DFT-r2SCAN predicts that NbAlBa4O8 (Cmmm) has an energy separation between the two highest valence bands of 0.00 eV.